Formula & System & Theory & Remark & Core-level C 1s binding energy (from the vacuum level of the adsorbate-free surface, calibrated to one measured line) [eV] \\
\hline
F-covered α-cristobalite SiO$_{2}$(101) (F coverage = 4.9 nm⁻²) & C atom (bonded to 3 H and N; one of 2 alike) of intact adsorbed SiMe3(NMe2), adsorption density 0.61 nm⁻² & r2SCAN ΔSCF on r2SCAN+rVV10 geometries & its lab check passed, but had no case like this & 291.95 \\